Simulation summary

1. BaAu2In (Cmcm): PBE net moment 0.00 μB per atom
2. Ni$_{4}$MgLa (F-43m): r2SCAN (remark: the magnetic order is undecided) net moment 0.12 μB per atom